crystal, system, method, remark, result
polar orthorhombic (Pca21) Hf0.5Zr0.5O2, "(011) film at +2% biaxial strain, one quasi-random Hf16Zr16O64 cell, single domain, axis 1 the long one and 3 along the polarization as counted from fluorite", DFT-PBEsol, not checked against measurements, "piezoelectric constant d33,f of a clamped film (along its normal) -3.00 pm/V"
"Hf0.5Zr0.5O2:Ba (Pca2₁, 3.12% cation-site substitution, 1.56% of O sites vacant for charge balance)", "(001) thin film under +2% epitaxial strain, equal biaxial, one Zr16Hf15BaO63 SQS supercell, single-domain, Cartesian 1 along the longest lattice vector of the polar cell, 3 along +P with fluorite as the zero of polarization", DFT (LDA), not checked against measurements, "piezoelectric constant d33,f of a clamped film (along its normal) -6.45 pm/V"
wurtzite AlN containing 8.33 at.% lanthanum relative to total cations, "(0001) monodomain film, in-plane biaxial strain +2%, a single quasi-random Al44La4N48 configuration", DFT (LDA), the same calculation in r2SCAN+rVV10 missed its lab check, "piezoelectric constant d33,f of a clamped film (along its normal) 7.67 pm/V"
"vacancy-compensated, anion-doped Pca2₁ Hf0.5Zr0.5O2 with N on 3.12% of anion sites and 1.56% of O sites empty", "(001) thin film under 0% epitaxial strain, equal biaxial, one Hf16Zr16O61N2 SQS supercell, single-domain, Cartesian 1 along the longest lattice vector of the polar cell, 3 along +P with fluorite as the zero of polarization", DFT (LDA), not checked against measurements, "piezoelectric constant d33,f of a clamped film (along its normal) -3.14 pm/V"
"zinc- and titanium-codoped wurtzite AlN, with 8.33% and 8.33% of cation sites occupied, respectively", "(0001) monodomain film, in-plane biaxial strain +2%, a single quasi-random Al40Zn4Ti4N48 configuration", DFT (r2SCAN), the same calculation in r2SCAN+rVV10 missed its lab check, "piezoelectric constant d33,f of a clamped film (along its normal) 7.88 pm/V"
wurtzite AlN with Ca on 16.7% of the cation sites and Ti on 16.7% of the cation sites, "(0001) film at +1% biaxial strain, one quasi-random Al32Ca8Ti8N48 cell, single domain", DFT-PBEsol, the same calculation in r2SCAN+rVV10 missed its lab check, "piezoelectric constant d33,f of a clamped film (along its normal) 9.12 pm/V"
polar orthorhombic (Pca21) HfO2 with Ce on 6.25% of the cation sites, "(001) film at 0% biaxial strain, one quasi-random Hf30Ce2O64 cell, single domain, axis 1 the long one and 3 along the polarization as counted from fluorite", DFT-PBEsol, not checked against measurements, "piezoelectric constant d33,f of a clamped film (along its normal) -3.73 pm/V"
"Hf0.5Zr0.5O2:Mg (Pca2₁, 6.25% cation-site substitution, 3.12% of O sites vacant for charge balance)", "(111) thin film under +2% epitaxial strain, equal biaxial, one Hf15Zr15Mg2O62 SQS supercell, single-domain, Cartesian 1 along the longest lattice vector of the polar cell, 3 along +P with fluorite as the zero of polarization", DFT-PBEsol, not checked against measurements, "piezoelectric constant d33,f of a clamped film (along its normal) 3.90 pm/V"
wurtzite ZnO with Li on 25% of the cation sites and Sc on 25% of the cation sites, "stress-free, one quasi-random Zn24Li12Sc12O48 cell, single domain", hybrid DFT (HSE06), the same calculation in r2SCAN+rVV10 missed its lab check, "piezoelectric constant d33,f of a clamped film (along c) 26.06 pm/V"
wurtzite GaN containing 50 at.% scandium relative to total cations, "(0001) monodomain film, in-plane biaxial strain +2%, a single quasi-random Ga24Sc24N48 configuration", DFT (r2SCAN), the same calculation in r2SCAN+rVV10 missed its lab check, "piezoelectric constant d33,f of a clamped film (along its normal) 28.28 pm/V"
wurtzite AlN with Mg on 8.33% of the cation sites and Si on 8.33% of the cation sites, "(0001) film at -2% biaxial strain, one quasi-random Al40Mg4Si4N48 cell, single domain", DFT (r2SCAN), the same calculation in r2SCAN+rVV10 missed its lab check, "piezoelectric constant d33,f of a clamped film (along its normal) 2.62 pm/V"
"ZrO2:Be (Pca2₁, 3.12% cation-site substitution, 1.56% of O sites vacant for charge balance)", "σ = 0, Zr31BeO63 SQS (one configuration), monodomain, direction 1 = longest axis, direction 3 = +P defined from the fluorite structure", DFT (LDA), not checked against measurements, "piezoelectric constant d33,f of a clamped film (along c) -9.89 pm/V"
wurtzite AlN containing 16.7 at.% scandium relative to total cations, "(0001) monodomain film, in-plane biaxial strain -3%, a single quasi-random Al40Sc8N48 configuration", DFT (r2SCAN), not checked against measurements, "piezoelectric constant d33,f of a clamped film (along its normal) 3.14 pm/V"
"polar orthorhombic (Pca21) HfO2 with Al on 12.5% of the cation sites, Ge on 6.25% of the cation sites and compensating vacancies on 3.12% of the O sites", "stress-free, one quasi-random Hf26Al4Ge2O62 cell, single domain, axis 1 the long one and 3 along the polarization as counted from fluorite", DFT (r2SCAN), not checked against measurements; the polar phase is strongly distorted, "piezoelectric constant d33,f of a clamped film (along c) -2.93 pm/V"
"Hf0.5Zr0.5O2:Lu (Pca2₁, 6.25% cation-site substitution, 1.56% of O sites vacant for charge balance)", "(111) thin film under +2% epitaxial strain, equal biaxial, one Hf15Zr15Lu2O63 SQS supercell, single-domain, Cartesian 1 along the longest lattice vector of the polar cell, 3 along +P with fluorite as the zero of polarization", DFT (r2SCAN), not checked against measurements, "piezoelectric constant d33,f of a clamped film (along its normal) 0.21 pm/V"
"polar orthorhombic ZrO2 (S.G. 29, Pca21), 1.56% O site vacancies, uncompensated", "(111) film, ε_biaxial = +2%, Zr32O63 per cell, monodomain, long axis ∥ x_1, P (vs. fluorite) along +x_3", DFT-PBEsol, not checked against measurements, "piezoelectric constant d33,f of a clamped film (along its normal) -0.71 pm/V"